{"compound": "an O vacancy near the interface of HfO2/SiO2 on Si(001) (model 2)", "system": "3.1 Å into the amorphous HfO2 from interface 3, the second interface of SiO2 with HfO2, at a site bonded to 3 Hf", "method": "HISS", "remark": "one site in one model; not converged with the cell's size; the same calculation in HSE06 missed its lab check", "transition level above valence band of Si (+1/0) [eV]": 1.25}